Calculated properties

With r²SCANh, we obtain for MgTi(BO3)2 (space group R-3) a magnetic moment of 0.00 μB per atom. With r²SCAN+U, we obtain for Fe2 Na5 O10 Tl3 (space group C2/m) (remark: the magnetic order is undecided) a magnetic moment of 0.50 μB per atom. With r²SCANh, we obtain for O6 Sr2 Ti1 Zr1 (space group I4/m) a magnetic moment of 0.00 μB per atom. With DFT (PBE), we obtain for rhombohedral mercury titanate (space group R3c) a magnetic moment of 0.00 μB per atom.